{"formula": "Sb2ScAlO6", "sg": "R3m, no. 160", "xc": "RPA@r2SCAN", "mixing enthalpy with respect to R3m SbAlO3 and R3m SbScO3 [meV per atom]": 8.277}